DFT results

We ran DFT (PBEsol) on a slab cut parallel to the (110) plane of Hf3Pd2Ru (about 9 Å thick, with Cu for the outermost Pd) and found that its calculated bandgap is 0.00 eV.
When Co5Te6 (R-3) is calculated with WC, the calculated bandgap is 0.00 eV.
When a (010)-oriented Rh3V2 surface (Immm) (7.1 Å film) is calculated with hybrid DFT (HSE06), the calculated bandgap is 0.00 eV.
We ran HISS on BiMg5Rh6 (Cmmm) and found that its calculated bandgap is 0.00 eV.